Calculations on a vacant N site in triclinic C18H15CrNO3 (P-1, triclinic) with r²SCAN+rVV10 with HSE06 band edges yield a transition level above valence band (0/-1) of 2.36 eV and a transition level below conduction band (0/-1) of 1.62 eV.